Simulation summary

r²SCAN+rVV10 gives P₄O₆S in P2₁/c, monoclinic a hole mass 20° off [101̄] of 0.63 m_0, a hole eff. mass (20° from a) of 1.3 m_0 and a b-axis hole effective mass of 7.8 m_0.
r²SCAN+rVV10 gives C₁₂H₁₄CaN₂O₈ in C2/m, monoclinic a hole eff. mass (4° from a) of 1.1 m_0, a b-axis hole effective mass of 1.7 m_0 and a hole effective mass at 4° from the normal to the ab plane of 10 m_0.
r²SCAN+U gives Na₂FeH₂F₈ in C2/m, monoclinic a hole effective mass mh* at 7° from the (100) normal of 8.0 m_0, a b-axis hole effective mass of 12 m_0 and a hole band mass in a direction inclined at 7° to [001] of 19 m_0.
r²SCAN+rVV10 predicts that K₄AtBr₃ in Cmmm, orthorhombic has a mh* (∥ c) of 0.59 m_0.
r2SCAN gives SrLaScO4 in Cmc21 a mh* along a of 0.78 m_0, a mh* (∥ c) of 1.6 m_0 and a b-axis hole effective mass of 24 m_0.
r2SCAN gives CaB2S4 in Cccm a b-axis hole effective mass of 0.43 m_0, a mh* along a of 0.72 m_0 and a mh* (∥ c) of 1.4 m_0.
r2SCAN gives AgVO₂F₂ in P2₁/m, monoclinic a hole effective mass at 9° from the normal to the ab plane of 5.0 m_0, a b-axis hole effective mass of 8.0 m_0 and a hole eff. mass (9° from a) of 12 m_0.
r2SCAN predicts that KHS₃ in P2₁, monoclinic has a hole effective mass mh* at 4° from the (100) normal of 0.77 m_0, a b-axis hole effective mass of 3.7 m_0 and a hole band mass in a direction inclined at 4° to [001] of 7.9 m_0.
r²SCAN+rVV10 predicts that KTlGa₂Br₈ in R3̄, rhombohedral has an ab-plane hole mass of 13 m_0 and a mh* (∥ c) of 6.1 m_0.
r2SCAN gives O3-KCrS₂ an ab-plane hole mass of 2.1 m_0 and a mh* (∥ c) of 4.8 m_0.
r²SCAN+rVV10 predicts that Zn₄MnTe₅ in P3m1, trigonal has an ab-plane hole mass of 0.51 m_0.
r²SCAN+rVV10 gives C₄H₄O₂N₂ in P1̄, triclinic a hole band mass in a direction inclined at 14° to [001] of 4.9 m_0, a mh* (3° from b*) of 6.2 m_0 and a hole effective mass mh* at 19° from the (100) normal of 27 m_0.